tetragonal Pd$_{2}$Cu$_{2}$InSn [I4mm], +1.6% (110) biaxial strain by DFT-r2SCAN => lattice constant a 3.801 Å, lattice constant c 14.05 Å, density 9.384 g/cm³, mean distance to the nearest neighbour 2.650 Å, shortest distance from Pd to its first shell of neighbours 2.617 Å, longest distance from Pd to its first shell of neighbours 2.889 Å
GaB3Sb2As2 [Cm] by DFT-r2SCAN => lattice constant a 12.22 Å, lattice constant b 3.681 Å, lattice constant c 6.511 Å, density 5.701 g/cm³, mean distance to the nearest neighbour 2.193 Å, β of the conventional cell 99.81 °
L12 NbCo$_{3}$ [Pm$\bar{3}$m] by DFT-r2SCAN => lattice constant a 3.602 Å, density 9.587 g/cm³, mean distance to the nearest neighbour 2.547 Å
rhombohedral Sc$_{4}$Al$_{3}$N$_{7}$ [R3m] by DFT-PBEsol => lattice constant a 3.045 Å, lattice constant c 51.97 Å, density 4.283 g/cm³, mean distance to the nearest neighbour 2.134 Å